{"compound": "HfNbMn2", "space_group": "I4/mmm, No. 139", "method": "r2SCAN meta-GGA", "interband ε2 (3 eV)": 15, "interband ε2 (5 eV)": 8.7}
{"compound": "SrPt2In2", "space_group": "C2/m, No. 12", "method": "r2SCAN meta-GGA", "interband ε2 (3 eV)": 6.2, "interband ε2 (5 eV)": 4.9}
{"compound": "C15 SmRu2", "method": "r2SCAN meta-GGA", "interband ε2 (3 eV)": 15, "interband ε2 (5 eV)": 10}
{"compound": "Ba2Pd6InGe", "space_group": "C2/m, No. 12", "method": "r2SCAN meta-GGA", "interband ε2 (3 eV)": 9.8, "interband ε2 (5 eV)": 4.0}
{"compound": "LiRuGa2", "space_group": "Fm-3m, No. 225", "method": "r2SCAN meta-GGA", "interband ε2 (0.5 eV)": 38, "interband ε2 (0.75 eV)": 39, "interband ε2 (1 eV)": 27, "interband ε2 (1.25 eV)": 18, "interband ε2 (1.5 eV)": 16, "interband ε2 (2 eV)": 17}
{"compound": "MgPtTe2", "space_group": "Immm, No. 71", "method": "r²SCAN+rVV10", "interband ε2 (3 eV)": 11, "interband ε2 (5 eV)": 9.6}
{"compound": "NbNi2TeSe2", "space_group": "P2_1/m, No. 11", "method": "r²SCAN+rVV10", "interband ε2 (0.5 eV)": 28, "interband ε2 (0.75 eV)": 18, "interband ε2 (1 eV)": 11, "interband ε2 (1.25 eV)": 8.5, "interband ε2 (1.5 eV)": 9.8, "interband ε2 (2 eV)": 14}
{"compound": "Zr2TiRu3", "space_group": "P4/mmm, No. 123", "method": "r2SCAN meta-GGA", "interband ε2 (0.5 eV)": 24, "interband ε2 (0.75 eV)": 34, "interband ε2 (1 eV)": 26, "interband ε2 (1.25 eV)": 24, "interband ε2 (1.5 eV)": 24, "interband ε2 (2 eV)": 29}
{"compound": "La6NiZn5", "space_group": "Immm", "method": "r2SCAN meta-GGA", "interband ε2 (3 eV)": 9.2, "interband ε2 (5 eV)": 6.9}
{"compound": "BaMgAg", "space_group": "Pnma, No. 62", "method": "r2SCAN meta-GGA", "interband ε2 (0.5 eV)": 68, "interband ε2 (0.75 eV)": 44, "interband ε2 (1 eV)": 38, "interband ε2 (1.25 eV)": 25, "interband ε2 (1.5 eV)": 16, "interband ε2 (2 eV)": 11}
{"compound": "CaPdAuGa2", "space_group": "I-4m2", "method": "r2SCAN meta-GGA", "interband ε2 (3 eV)": 4.9, "interband ε2 (5 eV)": 6.3}
{"compound": "Y3BC3", "space_group": "Cmcm, No. 63", "method": "r2SCAN meta-GGA", "interband ε2 (3 eV)": 6.7, "interband ε2 (5 eV)": 5.9}
{"compound": "CsOsIrP2", "space_group": "I-4m2, No. 119", "method": "r2SCAN meta-GGA", "interband ε2 (0.5 eV)": 2.9, "interband ε2 (0.75 eV)": 1.4, "interband ε2 (1 eV)": 3.2, "interband ε2 (1.25 eV)": 4.4, "interband ε2 (1.5 eV)": 5.0, "interband ε2 (2 eV)": 9.5}
{"compound": "AgAu3Ga", "space_group": "P2_1/m, No. 11", "method": "r2SCAN meta-GGA", "interband ε2 (3 eV)": 6.9, "interband ε2 (5 eV)": 5.0}
{"compound": "Ho4RhCd", "space_group": "F-43m", "method": "r2SCAN meta-GGA", "interband ε2 (3 eV)": 13, "interband ε2 (5 eV)": 5.6}
{"compound": "YScPdCu", "space_group": "F-43m, No. 216", "method": "r2SCAN meta-GGA", "interband ε2 (3 eV)": 3.9, "interband ε2 (5 eV)": 7.3}
{"compound": "SrPd9Ga3", "space_group": "C2/m, No. 12", "method": "r2SCAN meta-GGA", "interband ε2 (0.5 eV)": 74, "interband ε2 (0.75 eV)": 42, "interband ε2 (1 eV)": 30, "interband ε2 (1.25 eV)": 27, "interband ε2 (1.5 eV)": 25, "interband ε2 (2 eV)": 18}
{"compound": "Zr2SbS", "space_group": "R3m", "method": "r2SCAN meta-GGA", "interband ε2 (3 eV)": 13, "interband ε2 (5 eV)": 7.5}
{"compound": "Sc2Rh3Si", "space_group": "R-3m, No. 166", "method": "r2SCAN meta-GGA", "interband ε2 (3 eV)": 13, "interband ε2 (5 eV)": 8.1}
{"compound": "Hf3Mo2Pd", "space_group": "Cmmm, No. 65", "method": "r2SCAN meta-GGA", "interband ε2 (3 eV)": 15, "interband ε2 (5 eV)": 11}
{"compound": "Y5Ru4Rh", "space_group": "P4/mmm, No. 123", "method": "r2SCAN meta-GGA", "interband ε2 (3 eV)": 9.8, "interband ε2 (5 eV)": 9.8}
{"compound": "Nb2WMo2", "space_group": "Cmcm, No. 63", "method": "r2SCAN meta-GGA", "interband ε2 (3 eV)": 20, "interband ε2 (5 eV)": 23}
{"compound": "ScHfSb", "space_group": "I4/mmm, No. 139", "method": "r2SCAN meta-GGA", "interband ε2 (0.5 eV)": 56, "interband ε2 (0.75 eV)": 39, "interband ε2 (1 eV)": 20, "interband ε2 (1.25 eV)": 16, "interband ε2 (1.5 eV)": 16, "interband ε2 (2 eV)": 15}
{"compound": "PdAu6Zn8", "space_group": "R-3, No. 148", "method": "r2SCAN meta-GGA", "interband ε2 (0.5 eV)": 141, "interband ε2 (0.75 eV)": 61, "interband ε2 (1 eV)": 34, "interband ε2 (1.25 eV)": 25, "interband ε2 (1.5 eV)": 21, "interband ε2 (2 eV)": 12}